Within r²SCAN, ZrNb₄VN₆ (P3m1) is found to have a density of states within about 0.4 eV of the Fermi level of 0.524 states/eV per atom.
Within revPBE, an ultrathin sheet of WV₂S₆ (using the WMo₂S₆ cell parameters) is found to have a magnetic moment of 0.0 μB per atom.